Mo4Ta (Fmmm) by DFT-LDA → a-axis length 3.141 Å, unit-cell edge length b 4.462 Å, cell parameter along the c axis 22.13 Å, volumetric mass density 12.10 g/cm^3, mean nearest-neighbour distance 2.691 Å, min. internuclear distance 2.682 Å
tetragonal InTe2Tl(101) slab (I4/mcm), 10.9 Å film by DFT-LDA → ionisation energy 5.1 eV
NiSi(010) slab (Pmmn), 8.2 Å film by LDA (VWN) → DOS at EF 0.267 states/eV per atom
S4SnTa (P2/m) by r2SCAN+D3(BJ) → average DOS within approximately ±0.2 eV of the Fermi level 0.409 states/eV per atom
δ-HfN by DFT (PBE) → average DOS within approximately ±0.4 eV of the Fermi level 0.316 states/eV per atom
Ag2CO3(001) slab (P2_1/m), 14.8 Å film by DFT (PBEsol) → ionisation energy 6.2 eV
ordered Sr0.5Ca1.5HgSn (P-4m2), Ca_Hg[0], 32-atom cell, from the pure elements by DFT (PBE) → formation energy E_f 0.9 eV
schiavinatoite (BNbO4) by SevenNet-l3i5 (machine-learned potential) → ΔEf -2.5 eV/atom
ordered Sn0.5Ge0.5S2 (I4_1/a), two-dimensional structure, 3 layers by r2SCAN+D3(BJ) (remark: doubtful) → hole conductivity effective mass (directional harmonic mean) 0.844 m_0
Al3Lu(10-10) slab (P6_3/mmc), 10.5 Å film by DFT (PBEsol) → surface energy γ 1.3 J m-2
LuSc3Au4Sn4 (P-43m) by DFT (PBE) → bulk modulus B 88 GPa
HfTiN2 (P-6m2), W substituting for Ti, 1 in 9 by DFT (r2SCAN) → average DOS within approximately ±0.4 eV of the Fermi level 0.299 states/eV per atom
AgHF2 (R-3m), (11-20) surface, 7.4 Å film by HSE03 → calculated direct band gap 3.598 eV
PbSe2Sn(11-20) slab (R-3m), 4.3 Å film by optB88-vdW → surface energy γ 0.3 J m-2
Bi4O4Cl3Br (Amm2), sheet, 2 layers by PBE+D3(BJ) → ionisation energy 7.3 eV
Mo2NbTi(010) slab (Imm2), 8.8 Å film by r2SCAN+rVV10 → electron work function 4.6 eV